the reaction RuO(tmm)* → Ru(tmm)* + O* on Ru(10-11) (tmm: trimethylenemethane) was studied in r2SCAN+rVV10//rev-vdW-DF2 (remark: this method puts whole depositions too far uphill), where its energy change of the surface reaction, each species adsorbed on its own equals -0.14 eV.
Within optB88-vdW//rev-vdW-DF2, the loss of one H atom from adsorbed CH₃CH₂C(O)CHCHCHCH to the Mo(110) surface, leaving CH₃CH₂C(O)CHCHCCH* and H* (remark: not checked against measurements) is found to have an energy change of the surface reaction, each species adsorbed on its own of -0.62 eV.